First-principles data

Formula; Symmetry; Functional; Result
CsRbBi; #160; r²SCAN+rVV10; "Bi–Bi nearest-neighbor distance 3.11 Å; minimum Cs–Bi interatomic distance 3.65 Å; minimum Rb–Bi interatomic distance 3.70 Å; Cs–Cs nearest-neighbor distance 3.81 Å"
Y2Ni2In3; #12; r²SCAN; "minimum Ni–In interatomic distance 2.64 Å; minimum Y–Ni interatomic distance 2.97 Å"
Y4CuTeSe2; #10; r²SCAN+rVV10; "minimum Y–Cu interatomic distance 2.84 Å; minimum Y–Se interatomic distance 2.84 Å; minimum Y–Te interatomic distance 3.00 Å"
Mn3RhS6; #148; r²SCAN; "minimum Mn–S interatomic distance 2.40 Å; minimum Rh–S interatomic distance 2.40 Å"
Ag4OF2; #139; r²SCAN; "minimum Ag–F interatomic distance 2.08 Å; minimum Ag–O interatomic distance 2.15 Å"
Cs4HgAs2; #166; r²SCAN+rVV10; "minimum Hg–As interatomic distance 2.48 Å; minimum Cs–As interatomic distance 3.54 Å"
Nb13Pt3; Amm2; r²SCAN; "minimum Nb–Pt interatomic distance 2.73 Å; Nb–Nb nearest-neighbor distance 2.77 Å"
Hf4BTe5; #12; r²SCAN+rVV10; "minimum Hf–B interatomic distance 2.38 Å; minimum Hf–Te interatomic distance 2.83 Å"